Q: What does B2GP-PLYP-D3(BJ)//ωB97X-D3(BJ) give for the gas-phase dissociative ionization e⁻ + ZnCl(StBu) → ZnCl + StBu⁺ (rearranged) + 2 e⁻ (remark: not checked against measurements)?
A: The thermochemical threshold at 0 K is 9.73 eV.

Task: estimate the a collision-limit estimate on r²SCAN-D4//PBE0-D3(BJ) result for the gas-phase reaction AlH3(CO) → AlH3 + CO (remark: not checked against measurements).
Answer: log10(k∞,max/s⁻¹) at 200 °C 9.6, log10(k∞,max/s⁻¹) at 300 °C 10.7 and log10(k∞,max/s⁻¹) at 400 °C 11.5

Q: What does r²SCAN+rVV10 give for the reaction Si-O + HF → Si-F + H-O of one molecule with one Si-O bond in amorphous SiO2 of low density (at one 1.61 Å bond picked as typical, with the attacked Si bonded to 4 O, and the leaving O to 2 Si at an angle of 146° to the bond, at the transition state) (remark: the glass is a bond-switching model; the attacked bond doesn't fully break)?
A: The attacked-Si Bader charge is 3.26 e, the partial charge (Bader) on the leaving O is -1.56 e, the Bader effective charge of the F atom originating from the molecule is -0.81 e and the net atomic charge of the transferred H from Bader analysis is 0.69 e.

Task: estimate the r²SCAN + Kubo-Greenwood on PBEsol geometries result for randomly placed interstitial C atoms in WSi2 [I4/mmm] (12.2 per 100 lattice sites, atoms at rest, averaged over directions) (remark: not checked against measurements; the true value may be far higher, owing to localization; the host has few or slow carriers, so it may be off severalfold; the interstitials may not be on their most stable site; another site could change it twofold or more; a cell changed shape, which a film might not allow).
Answer: residual resistivity ρ0 448 micro-ohm cm and ratio of residual resistivity ρ0 to defect content 37 μΩ cm per % of sites

Q: What does harmonic transition-state theory on r²SCAN+rVV10//rev-vdW-DF2 give for the reaction NbCl* + H* → Nb* + HCl* on Si-terminated NbSi2(10-12) (remark: the same calculation in rev-vdW-DF2 missed its lab check on barriers)?
A: The common logarithm of the rate constant of the forward reaction in s⁻¹ per site, at 200 °C and unit coverages is -18.4, the common logarithm of the rate constant of the forward reaction in s⁻¹ per site, at 300 °C and unit coverages is -12.9 and the common logarithm of the rate constant of the forward reaction in s⁻¹ per site, at 400 °C and unit coverages is -9.0.

Q: What does r²SCAN+rVV10 give for RuO4 adsorbed on a full inhibitor layer of C6H6 (bound by C6H6 → C6H6*; 2.5 per nm²), less one molecule per cell, on clean (0001) facet of Ru (A = 1.57 nm² per cell) (remark: not checked against measurements)?
A: The E_ads of the molecule (negative = bound) is -4.82 eV.

Task: estimate the a collision-limit estimate on CCSD(T)//PBE0-D3(BJ) result for the gas-phase reaction InCl2(NHEt) → InCl2 + NHEt (remark: not checked against measurements).
Answer: log10(k∞,max/s⁻¹) at 200 °C -10.2, log10(k∞,max/s⁻¹) at 300 °C -5.0 and log10(k∞,max/s⁻¹) at 400 °C -1.4

Task: estimate the r²SCAN ΔSCF result for a defect pair of substitutional Zn and Li at an interstitial site (Zn_Si–Li_i) in c-elemental silicon (charge -1, atom: Si with 3 Si at 2.34 to 2.37 Å, 1 Zn at 2.40 Å and 1 Li at 2.63 Å, 2.4 Å from the defect) (remark: such values missed their lab check; one k-point can split like atoms by about 0.3 eV; the frozen core may make Si's shifts 10 to 20% too large).
Answer: Si 2p core-level shift relative to the perfect crystal -0.84 eV, initial-state contribution to the Si 2p core-level shift relative to the perfect crystal -0.81 eV and final-state contribution to the Si 2p core-level shift relative to the perfect crystal -0.03 eV

Task: estimate the a collision-limit estimate on ωB97M-V//PBE0-D3(BJ) result for the gas-phase reaction GaF(OH)2 → GaF(OH) + OH (remark: not checked against measurements).
Answer: log10(k∞,max/s⁻¹) at 200 °C -27.4, log10(k∞,max/s⁻¹) at 300 °C -19.4 and log10(k∞,max/s⁻¹) at 400 °C -13.9

Q: What does r²SCAN give for B impurity at the Σ7 (321)[-111] symmetric tilt grain boundary of face-centered cubic Ir (minimum-energy interstitial configuration, one solute per 0.83 nm²) (remark: this method missed its lab check)?
A: The E_seg relative to an interstitial site in bulk Ir (negative if bound) is -1.63 eV.

Q: What does harmonic transition-state theory on rev-vdW-DF2 give for CCO* dissociation into CO* and C* on Mo(321) (remark: this method missed its lab check on barriers)?
A: The log10(kf/s⁻¹) at 200 °C is 4.3, the log10(kf/s⁻¹) at 300 °C is 5.8, the log10(kf/s⁻¹) at 400 °C is 6.9 and the log10(k_rev/s⁻¹) at 300 °C, per site at unit coverages is 5.2.

Q: What does r²SCAN give for a defect pair of an O vacancy defect and H at an interstitial site (Vac_O–H_i) in sapphire (aluminium oxide) (net charge +1 e) (remark: such values missed their lab check; the H fills the vacancy)?
A: The O 1s ΔBE (initial state, defective minus perfect crystal, 2-atom average at 2.5 Å from the defect center) is 0.70 eV, the O 1s ΔBE (initial state, defective minus perfect crystal, 2-atom average at 2.6 Å from the defect center) is 0.64 eV, the O 1s ΔBE (initial state, defective minus perfect crystal, 4-atom average at 2.7 Å from the defect center) is 0.50 eV and the O 1s ΔBE (initial state, defective minus perfect crystal, 3-atom average at 2.8 Å from the defect center) is 0.43 eV.

In experiments on Ti5Si3 (P63/mcm), the work function is 3.71 eV.
Q: What does optB88-vdW//rev-vdW-DF2 give for a (0001)-oriented surface of hexagonal pentatitanium trisilicide [#193] (outer planes as cut: Ti3Si3/Ti2/Ti3Si3/Ti2 at depths of 0.0/1.3/2.6/3.8 Å) (remark: not checked against measurements)?
A: The workfunction is 4.55 eV.

Task: estimate the RPBE + transition-state theory with r²SCAN vibrations result for tetragonal zirconium trialuminide [#139] (ZrAl3-type (D0_23), 0.2 at.% Zr-rich) (remark: the same calculation in r2SCAN missed its lab check on diffusion in compounds; a lower path may exist).
Answer: Arrhenius activation energy of the c-axis mass-transport diffusion coefficient of Al (not the tracer coefficient) at 300 °C 2.10 eV, log10 of the mass-transport (non-tracer) diffusion coefficient of Al along the c axis in cm²/s at 100 °C -30.5, log10 of the mass-transport (non-tracer) diffusion coefficient of Al along the c axis in cm²/s at 300 °C -20.6 and log10 of the mass-transport (non-tracer) diffusion coefficient of Al along the c axis in cm²/s at 400 °C -17.8

Q: What does r²SCAN+rVV10 give for pseudomorphic tungsten on the bare (100) face of cubic-phase TaN (remark: this method missed its lab check on wetting; depends on the slab's thickness, as the crystal is unstable; a soft, vacancy-free slab, unlike the real crystal; the slab's layers can slide, which moves energies by 0.2 eV)?
A: The formation energy per atom of monolayer 1 relative to the unstrained bulk metal (negative = wetting) is 1.83 eV, the difference in surface energy between the 1 ML-covered and clean substrate, film atoms referenced to the bulk metal is 3.04 J/m2 and the adsorption energy per atom of the first monolayer, free-atom reference (positive = exothermic) is 6.52 eV.

Task: estimate the DD-RSH-CAM result for Pt replacing Mo (Pt_Mo) in 2H-molybdenum(IV) sulfide [#194].
Answer: emission linewidth at room temperature for electron capture by the 0 charge state 0.21 eV